Calculated properties

Within r2SCAN meta-GGA, Co occupying Si sites at the coincidence-lattice interface of B20-structured CoSi(001) against N-terminated TiN(111) (substituting on the most compressed Si site, one antisite atom per 1.15 nm², matched at 6:15 surface cells, rotated by 0°, TiN strained by 1.5% and -2.4%) (remark: not checked against measurements; an idealized interface, with no sites tried inside the TiN; the host has moments that may be an artifact; the interface was relaxed in a higher electronic state) is found to have a segregation energy E_seg (zero: solute substituting in bulk CoSi, negative: bound) of -0.95 eV.
Si substituting for Co at the coincidence interface of B20 CoSi(001) with Ru(0001) (substituting on the most compressed Co site, one antisite atom per 0.96 nm², matched at 5:15 surface cells, rotated by 11.6°, Ru strained by 2.5% and -1.4%) was studied in r2SCAN meta-GGA (remark: not checked against measurements; an idealized interface, with no sites tried inside the Ru; the host has moments that may be an artifact; the interface was relaxed in a higher electronic state), where its segregation energy E_seg (zero: solute substituting in bulk CoSi, negative: bound) equals -0.79 eV.
Within DFT (PBEsol), Cl substituting for Co at the coincidence interface of B20 CoSi(001) with Ta-terminated WC-type TaN(0001) (1 solute per 1.54 nm², 8:21 surface unit cell match, twist angle 0°, TaN strain -0.5% and -1.5%) (remark: not checked against measurements; an idealized interface, with no sites tried inside the TaN; the interface was relaxed in a higher electronic state) is found to have an impurity segregation energy at the most favourable site with respect to a substitutional lattice site in bulk CoSi (negative = exothermic) of -3.14 eV.
Cl substituting for Si at the coincidence interface of B20 CoSi(001) with Ti(0001) (substituting on the most compressed Si site, one solute atom per 1.15 nm², matched at 6:15 surface cells, rotated by 0°, Ti strained by 3.4% and -0.5%) was studied in r2SCAN meta-GGA (remark: not checked against measurements; an idealized interface, with no sites tried inside the Ti; the partner has distorted; a lower structure may exist; a lower, rearranged form isn't counted; the host has moments that may be an artifact; the interface was relaxed in a higher electronic state), where its segregation energy E_seg (zero: solute substituting in bulk CoSi, negative: bound) equals -0.26 eV.
Cl substituting for Si at the coincidence interface of B20 CoSi(001) with bcc Ta(110) (substituting on the most compressed Si site, one solute atom per 1.15 nm², matched at 6:15 surface cells, rotated by 1°, Ta strained by 2.7% and -3.2%) was studied in r2SCAN meta-GGA (remark: not checked against measurements; an idealized interface, with no sites tried inside the Ta; the host has moments that may be an artifact; the interface was relaxed in a higher electronic state), where its segregation energy E_seg (zero: solute substituting in bulk CoSi, negative: bound) equals -0.55 eV.